compound; space group; system; method; remark; result
Sc6In2O; Fm-3m; -; SevenNet-l3i5 (machine-learned potential); -; lowest optical phonon at the zone centre (negative if imaginary) 57.83 cm⁻¹
NaLa2TaO6; R3; neutral La vacancy (site 1 of 2), 30-atom cell; vdW-DF-cx; -; net spin moment of the cell 3 μB
ordered Nb2BSn0.5Ge0.5(11-20) slab; P-6m2; d_slab = 8.2 Å; HSE06; doubtful: it includes the strain energy of another functional's geometry; surface energy 2.6 J/m2
TiSnS4; Imma; (110) surface, 10.0 Å film; r²SCAN; -; computed band gap 1.2 eV
AgCuPd4; P-1; -; PBEsol; -; "lattice constant a 3.899 Å; lattice constant b 4.732 Å; lattice constant c 5.428 Å; density 11.47 g/cm³; mean distance to the nearest neighbour 2.679 Å; mean distance from Pd to its 12 nearest neighbours 2.732 Å"
HfO5Y2; Cmcm; -; r²SCAN; -; volume 15 Å³/atom
Gd3O6Y; R-3; nitrogen replacing oxygen (site 2 of 2), 4.17% N-doped; DD-r2SCANH; -; "computed gap between filled and empty levels 3.453 eV; net spin moment of the cell 85 μB; largest spin moment on one atom 6.971 μB"
Na2Li2SrP2; R-3m; (11-20) surface, 6.6 Å film; r²SCAN; -; surface energy 0.8 J/m2